Calculated properties

the gas-phase dissociative electron attachment e⁻ + BF(NH2) → BF + NH2⁻ was studied in B2GP-PLYP-D3(BJ)//ωB97X-D3(BJ) (remark: not checked against measurements), where its thermodynamic threshold energy at 0 K equals 2.79 eV.